Calculated properties

B3LYP-D4/C-PCM predicts that the aqueous cleavage of the Ga-N bond of [Ga(OH)3-NH2]⁻ (a cluster model of GaN in an alkali) by acid hydrolysis with H3O⁺ (hydrolytic pathway, 1 M etchant, 3 added explicit waters) (remark: this method missed its lab check; the metal has fewer neighbors than in many solids, so may react far more easily than its film; the metal may hold too few waters; ωB97M-V's barriers on metals are below measured ones) has a rise in G at 25 °C evaluated between the same two points as the ωB97M-V barrier of 46.4 kJ mol⁻¹.
B3LYP-D4/C-PCM predicts that aqueous-phase silicon–nitrogen bond hydrolysis assisted by H$_3$PO$_4$ in silicon nitride modeled as the Si(NHSiH$_3$)$_2$(OH)-NHSiH$_3$ cluster (3 added explicit waters, c(etchant) = 1 mol/L, along the associative path) (remark: this method missed its lab check; ωB97M-V's Si-N barriers are far below those from measured etch rates) has a rise in G at 25 °C evaluated between the same two points as the ωB97M-V barrier of 54.8 kJ mol⁻¹.
B3LYP-D4/C-PCM gives the aqueous Si(SiH$_3$)(OH)$_2$-SiH$_3$ + H2O reaction assisted by H$_3$PO$_4$ (Si–Si cleavage in a cluster model of silicon) (direct reaction in 1 M etchant without forming an adduct, 3 extra explicit solvent waters) (remark: this method missed its lab check) a rise in G at 25 °C evaluated between the same two points as the ωB97M-V barrier of 100.5 kJ mol⁻¹.
B3LYP-D4/C-PCM predicts that the aqueous oxidation of the Si-H bond of Si(SiH3)(PH2)(OH)-H (a cluster model of silicon with phosphorus) by HO2⁻ (stepwise oxidative pathway, 1 M etchant, 3 added explicit waters) (remark: this method missed its lab check) has a rise in G at 25 °C evaluated between the same two points as the ωB97M-V barrier of 54.9 kJ mol⁻¹.
B3LYP-D4/C-PCM predicts that the aqueous cleavage of the Si-O bond of Si(OH)3-OH by F⁻ with NH4⁺ (associative route in 1 M pre-associated etchant with 3 extra explicit solvent waters) (remark: this method missed its lab check) has a rise in G at 25 °C evaluated between the same two points as the ωB97M-V barrier of 60.4 kJ mol⁻¹.
B3LYP-D4/C-PCM predicts that OH⁻-mediated Si–Ge bond scission in the SiGe model cluster SiH(GeH$_3$)$_2$-GeH$_3$ in water (3 added explicit waters, c(etchant) = 1 mol/L, along the associative path) (remark: this method missed its lab check; ωB97M-V's barriers for Ge and SiGe are far above those from measured etch rates) has a rise in G at 25 °C evaluated between the same two points as the ωB97M-V barrier of 68.2 kJ mol⁻¹.
B3LYP-D4/C-PCM gives HF-mediated Ge–Si bond scission in the SiGe model cluster GeHF$_2$-SiH$_3$ in water (direct reaction in 1 M etchant without forming an adduct, 3 extra explicit solvent waters) (remark: this method missed its lab check; ωB97M-V's barriers for Ge and SiGe are far above those from measured etch rates) a rise in G at 25 °C evaluated between the same two points as the ωB97M-V barrier of 195.5 kJ mol⁻¹.
B3LYP-D4/C-PCM predicts that Ti–O bond scission in Ti(OH)$_3$-OTi(OH)$_3$, a molecular model of TiO$_2$, via acidic hydrolysis with H$_3$O⁺ in water (hydrolytic pathway, 1 M etchant, 3 added explicit waters) (remark: this method missed its lab check; the metal has fewer neighbors than in many solids, so may react far more easily than its film; the metal may hold too few waters; ωB97M-V's barriers on metals are below measured ones; forms with a further bridge, which can be much lower, were left out) has a rise in G at 25 °C evaluated between the same two points as the ωB97M-V barrier of 43.6 kJ mol⁻¹.
B3LYP-D4/C-PCM predicts that HF-mediated Si–Ge bond scission in the SiGe model cluster Si(GeH$_3$)$_3$-GeH$_3$ in water (3 added explicit waters, c(etchant) = 1 mol/L, along the associative path) (remark: this method missed its lab check; rough, as its top isn't a saddle; ωB97M-V's barriers for Ge and SiGe are far above those from measured etch rates) has a rise in G at 25 °C evaluated between the same two points as the ωB97M-V barrier of 141.1 kJ mol⁻¹.
B3LYP-D4/C-PCM gives the aqueous cleavage of the Si-N bond of SiF3-N(SiH3)2 (a cluster model of silicon nitride) by water (helped by NH4⁺) (3 added explicit waters, c(etchant) = 1 mol/L, along the associative path) (remark: this method missed its lab check; ωB97M-V's Si-N barriers are far below those from measured etch rates) a rise in G at 25 °C evaluated between the same two points as the ωB97M-V barrier of 39.1 kJ mol⁻¹.
B3LYP-D4/C-PCM gives Si(GeH$_3$)F$_2$-H + OH⁻ (aqueous Si-H cleavage, SiGe cluster model) (3 added explicit waters, c(etchant) = 1 mol/L, along the associative path) (remark: this method missed its lab check; another path, with a much lower barrier, may be taken instead) a rise in G at 25 °C evaluated between the same two points as the ωB97M-V barrier of 81.8 kJ mol⁻¹.
B3LYP-D4/C-PCM predicts that the aqueous Si(OSiH$_3$)$_2$(NH$_2$)-NHSiH$_3$ + HF reaction (Si–N cleavage, silicon oxynitride cluster model) (3 added explicit waters, c(etchant) = 1 mol/L, along the associative path) (remark: this method missed its lab check; probably overstates the barrier, as another protonated group would leave first; ωB97M-V's Si-N barriers are far below those from measured etch rates) has a rise in G at 25 °C evaluated between the same two points as the ωB97M-V barrier of 58.7 kJ mol⁻¹.